Calculated properties

O vacancy with added S near the amorphous Al2O3/amorphous InGa3Zn2O8 interface, depth in a-Al2O3 = 0.7 Å, relative to interface 1
functional: HISS
remark: one site in one model; includes a wider rearrangement of the stack; not checked against measurements
energy gain on capture of a free S atom (positive if bound) without change of the charge state +1: 3.14 eV

an O vacancy with added S near the interface of amorphous Al2O3 on amorphous In3GaZn2O8, 0.4 Å into the amorphous In3GaZn2O8 from interface 1
functional: HISS
remark: one site in one model; a lower structure may be missing; includes a wider rearrangement of the stack; not checked against measurements
energy gain on capture of a free S atom (positive if bound) without change of the charge state +2: 2.20 eV

Si dangling bond (backed by three N) with added S near the interface of SiO2 on Si3N4, depth in a-Si3N4 = 2.0 Å, relative to interface 1
functional: HISS
remark: one site in one model; the site was built around H, so may be tight; a lower structure may be missing; the passivant also bonds to other atoms; not checked against measurements
energy gain on capture of a free S atom (positive if bound) without change of the charge state +1: 3.49 eV
binding energy of S relative to a free S atom (positive if bound), Fermi level at the VBM of amorphous Si3N4: 3.49 eV

O vacancy with added S near the amorphous HfO2/amorphous InGaZn4O7 interface, depth in a-HfO2 = 0.2 Å, relative to interface 1
functional: HSE06
remark: one site in one model; not checked against measurements
energy gain on capture of a free S atom (positive if bound) without change of the charge state 0: 5.50 eV

an O vacancy with added S near the interface of amorphous Al2O3 on amorphous InGaZnO4, 0.2 Å into the amorphous InGaZnO4 from interface 1
functional: HISS
remark: one site in one model; not checked against measurements
energy gain on capture of a free S atom (positive if bound) without change of the charge state +1: 2.70 eV
energy gain on capture of a free S atom (positive if bound) without change of the charge state 0: 3.38 eV
Eb(S) at EF = EC of a-InGaZnO4 (vs. free S atom, Eb > 0 means bound): 3.38 eV

O vacancy with added S near the amorphous Al2O3/amorphous InGaZn4O7 interface, depth in a-Al2O3 = 0.2 Å, relative to interface 1
functional: r2SCAN
remark: one site in one model; not checked against measurements
energy gain on capture of a free S atom (positive if bound) without change of the charge state 0: 4.72 eV

O vacancy with added S near the amorphous SiO2/amorphous InGaZnO4 interface, depth in a-InGaZnO4 = 1.2 Å, relative to interface 2
functional: HSE06
remark: one site in one model; not checked against measurements
energy gain on capture of a free S atom (positive if bound) without change of the charge state 0: 4.72 eV
Eb(S) at EF = EC of a-InGaZnO4 (vs. free S atom, Eb > 0 means bound): 4.72 eV

O vacancy with added S near the amorphous HfO2/amorphous InGaZnO4 interface, depth in a-InGaZnO4 = 0.8 Å, relative to interface 1
functional: HSE06
remark: one site in one model; includes a wider rearrangement of the stack; not checked against measurements
energy gain on capture of a free S atom (positive if bound) without change of the charge state +1: 3.74 eV
energy gain on capture of a free S atom (positive if bound) without change of the charge state 0: 4.23 eV

Si4O5N2/Si(001), Si dangling bond (backed by three Si, a centre of the Pb family) with added S near the interface, in the silicon, 0.9 Å away from interface 1
functional: r2SCAN
remark: one site in one model; the site was built around H, so may be tight; a lower structure may be missing; the passivant also bonds to other atoms; a nearby site is lower; a lower state of another sort isn't counted; not checked against measurements
energy gain on capture of a free S atom (positive if bound) without change of the charge state 0: 2.60 eV

an O vacancy with added S near the interface of amorphous Al2O3 on bixbyite In2O3(001), 0.0 Å into the bixbyite In2O3 from interface 1
functional: HSE06
remark: one site in one model; not checked against measurements
energy gain on capture of a free S atom (positive if bound) without change of the charge state 0: 4.93 eV
sulfur binding energy relative to the gas-phase atom (Fermi level at the valence-band maximum of In2O3 in the bixbyite structure, positive if favourable): 0.33 eV
energy released on binding a free S atom with the Fermi level in the middle of the band gap of bixbyite In2O3: 2.93 eV
binding energy relative to an isolated S atom with the Fermi level at the conduction band minimum of bixbyite In2O3 (positive = bound): 4.93 eV

O vacancy with added S near the amorphous HfO2/amorphous In3GaZn2O8 interface, depth in a-In3GaZn2O8 = 0.5 Å, relative to interface 1
functional: HISS
remark: one site in one model; not checked against measurements
energy gain on capture of a free S atom (positive if bound) without change of the charge state +1: 2.76 eV
energy gain on capture of a free S atom (positive if bound) without change of the charge state 0: 3.56 eV
Eb(S) at EF = EC of a-In3GaZn2O8 (vs. free S atom, Eb > 0 means bound): 3.56 eV

Si dangling bond (backed by two Ge and one Si) with added S near the interface of HfO2/SiO2 on Si0.75Ge0.25(001) strained to Si, 0.6 Å inside Si0.75Ge0.25 from its lower (001) interface with SiO2 (interface 4)
functional: HSE06
remark: one site in one model; the site was built around H, so may be tight; a lower structure may be missing; not checked against measurements
energy gain on capture of a free S atom (positive if bound) without change of the charge state 0: 2.79 eV

O vacancy with added S near the amorphous HfO2/amorphous In2O3 interface, depth in a-HfO2 = 2.0 Å, relative to interface 1
functional: HSE06
remark: one site in one model; not checked against measurements
energy gain on capture of a free S atom (positive if bound) without change of the charge state 0: 3.96 eV